Crystal & Space group & Case & Theory & Remark & Formation energy from the elements [eV per atom] \\
\hline
AgAuTe & Cmcm & - & PET-OMat-S (machine-learned potential) & doubtful: it relaxed to a cell whose proportions differ from the given one's by over 8% & 0.00 \\
ordered Cd₀.₇₅Zn₀.₂₅Cl₂ & C2/m, No. 12 & - & PBE+D3(BJ) & - & -1.19 \\
TiOBr & Pmmn & sheet, 1 layer & DFT (LDA) & doubtful: it includes the strain energy of another functional's geometry & -2.50 \\
Al₄As₃PO₁₆ & I4̄, No. 82 & - & MACE-MPA-0 (machine-learned potential) & - & -2.33 \\
CdMg3SeTe2S & Pmm2 & - & PET-MAD-S 1.6 (machine-learned potential) & - & -1.14 \\
W2CoB2 & Immm & - & DFT (LDA) & doubtful: it includes the strain energy of another functional's geometry & -0.54 \\
TiSiO₄ & Cmmm, No. 65 & - & MACE-MPA-0+D3(BJ) (machine-learned potential) & - & -3.03 \\
Hf₃P₂S₃ & P6̄2m, No. 189 & - & revPBE & - & -1.07 \\